{"formula": "Al-terminated NiAl(100) with an adlayer of NH3", "case": "1.0 nm² cell", "xc": "harmonic free energies on optB88-vdW//rev-vdW-DF2", "remark": "not checked against measurements; rough, and ignores reactions", "θeq(200 °C, 10 Pa NH3) [per nm²]": 3.0, "θeq(300 °C, 10 Pa NH3) [per nm²]": 0.0, "θeq(400 °C, 10 Pa NH3) [per nm²]": 0.0}